With r2SCAN+rVV10, we obtain for a neutral Si vacancy in Tl2MnSiSe4 (I-42m) (32-atom cell, from the pure elements) (remark: not the ground state; doubtful: it includes the strain energy of another functional's geometry) a formation energy of 4.2 eV.

With SevenNet-0 (machine-learned potential), we obtain for the O_i× defect in RuPt (P4/mmm, No. 123) (32-atom cell, Pt-rich growth conditions) a formation energy of 0.8 eV.

Calculations on the (101) surface of Zr4GeSi (P4/mcc, No. 124) (d_slab = 8.3 Å) with HSE06 (remark: doubtful: it includes the strain energy of another functional's geometry) yield a surface energy of 2.1 J/m2.

With PBEsol, we obtain for GdCuO3 (Pnma, No. 62) a shear modulus (Hill average) of 55.96 GPa, a Young's modulus (Hill average) of 146.6 GPa, a largest spin moment on one atom of 6.868 μB, a Poisson's ratio (Hill average) of 0.310, a longitudinal speed of sound in a polycrystal of 5.092 km/s and a transverse speed of sound in a polycrystal of 2.673 km/s.

With PBEsol, we obtain for the (110) surface of MgScPtAu (F-43m, No. 216) (d_slab = 6.9 Å) a work function of 4.0 eV.

Calculations on the (110) surface of Ni3InAl2 (P4/mmm, No. 123) (d_slab = 8.3 Å) with GAM yield a work function of 4.5 eV.

With r²SCAN, we obtain for Ba2In2Bi2P (C2/m, No. 12) a density of states within about 0.4 eV of the Fermi level of 0.292 states/eV per atom.

With PBEsol, we obtain for SnTe5 (P2/m, No. 10) a density of states within about 0.2 eV of the Fermi level of 0.476 states/eV per atom.

With v2-sregTM, we obtain for a (110) film of Fe2PtAu (about 8 Å thick) a density of states within about 0.2 eV of the Fermi level of 0.717 states/eV per atom, a spin polarisation near the Fermi level of -54.17 % and a largest spin moment on one atom of 3.094 μB.

With TASK, we obtain for the (11-20) surface of LaTiNi2Ge2 (P-3m1) (8.2 Å film) a work function of 3.4 eV.

With PBEsol, we obtain for the (100) surface of PdNiGeSi (Pmn2_1, No. 31) (d_slab = 8.3 Å) a density of states within about 0.2 eV of the Fermi level of 0.433 states/eV per atom.

Calculations on the V_Pt× defect in Rh6PtGa (C2/m, No. 12) (pure-element reservoirs, 32-atom supercell) with HSE06 (remark: doubtful: it includes the strain energy of another functional's geometry) yield a formation energy of 1.8 eV.

With TM, we obtain for HfNbRh6 (P-6m2, No. 187) a density of states within about 0.4 eV of the Fermi level of 0.821 states/eV per atom.

With GW (G₀W₀@r2SCAN), we obtain for TeSe3O8 (Pm, No. 6) a median energy of the optical transitions of 8.555 eV.

With r²SCAN, we obtain for the As_Se defect in Pb2SnS2Se (P-3m1, No. 164) (1 in every 4 substituted) a calculated gap between filled and empty levels of 0.000 eV.

With r²SCAN, we obtain for the (110) surface of TaAu2Cu (P4/mmm, No. 123) (d_slab = 4.1 Å) a mean distance to the nearest neighbour of 2.658 Å, a distance between the film's outermost nuclei of 2.184 Å and a shortest distance between two atoms of 2.633 Å.

Calculations on BaAuNiF6 (C2) with vdW-DF-cx yield a calculated band gap of 0.2 eV.

With HSE06, we obtain for the (010) surface of HfZr3S6 (C2/m) (21.3 Å film) (remark: doubtful: it includes the strain energy of another functional's geometry) a surface energy of 0.6 J/m2.

Calculations on the Li_Mg defect in Mg2LaPt (Cmcm, No. 63) (1 in every 12 substituted) with PBEsol yield a substitution energy of 0.4 eV.

With HSE06, we obtain for the V_Rh× defect (11-fold site) in HfRh6SiP3 (P-6, No. 174) (33 atoms per supercell) a density of states within about 0.4 eV of the Fermi level of 0.333 states/eV per atom.

Calculations on Nb4AuAlC2 (P-6m2, No. 187) with PET-OMat-S (machine-learned potential) yield a formation energy of -0.5 eV/atom.

With PBEsol, we obtain for La6CN2 (P-1, No. 2) a formation energy of -0.7 eV/atom.

Calculations on the (010) surface of CdZn3S3Se (Cm, No. 8) (d_slab = 3.9 Å) with LDA (remark: doubtful: it includes the strain energy of another functional's geometry) yield a surface energy of 0.5 J/m2.

With r²SCAN, we obtain for the Nb_Ta defect in TaVPd6 (P4/mmm, No. 123) (1 in every 4 substituted) (remark: doubtful: the average over energy may be far from the value at the Fermi level itself, and can even change the other way) a spin polarisation near the Fermi level of 65.06 %.

With r2SCAN+D3(BJ)-ATM, we obtain for the Cl_S defect in Na2HSI (P2_1/m, No. 11) (1 in every 8 substituted) (remark: doubtful: differences from other cells or methods may come from unequal k-meshes, smearings or other settings) a largest spin moment on one atom of 0.607 μB.

Calculations on BaMnRhP2 (I-4m2, No. 119) with MACE-MPA-0 (machine-learned potential) yield a shear modulus (Hill average) of 36.84 GPa, a Young's modulus (Hill average) of 92.46 GPa, an elastic constant C11 of 141.9 GPa, an elastic constant C12 of 34.73 GPa, an elastic constant C13 of 44.25 GPa and an elastic constant C33 of 67.26 GPa.

With N12-SX, we obtain for Cu2CdSiSSe3 (Cm, No. 8) a calculated band gap of 1.7 eV.

Calculations on the Hg_Cu defect (site 2 of 3) in Cu2GaAlO4 (Imm2, No. 44) (1 in every 8 substituted) with MACE-MPA-0 (machine-learned potential) yield a substitution energy of 1.3 eV.

With WC, we obtain for the (001) surface of SrPtH4 (Immm, No. 71) (d_slab = 10.5 Å) (remark: doubtful: it includes the strain energy of another functional's geometry) a surface energy of 0.3 J/m2.

Calculations on hexagonal ZnIn2S4 (P-3m1, No. 164) with HSE06+D3(BJ) (remark: doubtful: the run may have ended in a false, metastable or unconverged electronic or spin state) yield a calculated widest gap near the Fermi level of 1.044 eV and a calculated gap between filled and empty levels of 1.044 eV. Experimentally, ZnIn2S4 (phase not stated) has a band gap of 2.2 eV.

With HSE06, we obtain for Pb substituting for Ag in KNa2Ag3P2 (R-3m) (1 in 12) a calculated widest gap near the Fermi level of 0.498 eV and a calculated gap between filled and empty levels of 0.000 eV.

With r²SCAN, we obtain for Ca4Bi4O8I3Br (Cm) a mean electron effective mass of 0.63 m_e.